DFT results

According to optB88-vdW//r²SCAN+rVV10, the reaction Mo(CO)6 → Mo(CO)6* (between the inhibitors) at a full inhibitor layer of (dimethylamino)trimethylsilane (bound by SiMe3(NMe2) → SiC5H14N* + ½ H2; 2.0 per nm²) on clean W(110) (1.48 nm² supercell) (remark: not checked against measurements; the inhibitors move aside, over an unknown barrier) has a reaction energy from the separated reactants to the adsorbed products of -3.03 eV.
At the optB88-vdW//rev-vdW-DF2 level, CH$_{3}$C(CH$_{2}$)CH$_{3}$* dissociation to CH$_{3}$C(CH)CH$_{3}$* + H* at the (111) surface of iridium (remark: not checked against measurements) shows a ΔE of reaction with adsorbates at infinite separation of -0.14 eV.